Computed values

1. InSb(110) (F-43m) covered by TbZn(100) (Pm-3m): r2SCAN+rVV10 (remark: this method failed a lab check: work of separation) work of separation 1.94 J/m²
2. Li$_3$Sb(110) (Fm-3m) covered by GaAs(110) (F-43m): r2SCAN+rVV10 work of separation 0.821 J/m², shortest distance across 2.56 Å, interface dipole 0.589 eV
3. BiVO$_4$(11-1) (C2/c) covered by Rb$_2$HgO$_2$(101) (I4/mmm), fit 2: r2SCAN+rVV10 work of separation 0.533 J/m², shortest distance across 2.27 Å, interface dipole -2.15 eV
4. Fm-3m Ir(110) on Pm-3n V3Si(110): r2SCAN+rVV10 work of separation 7.63 J/m², shortest distance across 2.37 Å, contact potential 1.19 eV
5. P2/c MgWO4(110) on I41/amd CaCrO4(101): r2SCAN+rVV10 work of separation 1.17 J/m², shortest distance across 2.04 Å, interface dipole 0.779 eV
6. MgAl$_2$O$_4$(111) (Fd-3m) covered by MgTiO$_3$(01-12) (R-3): r2SCAN+rVV10 work of separation 2.55 J/m², shortest distance across 1.89 Å, interface dipole 2.14 eV
7. Immm Nb3B4(001) on Cmcm Nb2B3(010): r2SCAN+rVV10 work of separation 6.89 J/m², shortest distance across 2.57 Å, contact potential -0.0565 eV
8. F-43m GaAs(110) on F-43m InP(110): r2SCAN+rVV10 work of separation 1.69 J/m², shortest distance across 2.37 Å, interface dipole 0.0699 eV